MoPtNi2 in Pmm2, no. 25
functional: revTPSS
density of states within about 0.2 eV of the Fermi level: 1.135 states/eV per atom
mean Fermi velocity: 2.585 10⁵ m/s

CsRbLiGaH6 in P3m1, no. 156
functional: DD-r²SCANH
calculated smallest direct gap: 3.792 eV

MnP-type PdSi in Pnma, -1.2% biaxial strain in the (100) plane
functional: PET-OMat-S (machine-learned potential)
energy relative to the unstrained cell: 2.719 meV/atom
mean in-plane stress, positive in tension: -2.381 GPa

RuGa2Al6 in P-62m, no. 189
functional: GGA-PBEsol
density of states within about 0.2 eV of the Fermi level: 0.278 states/eV per atom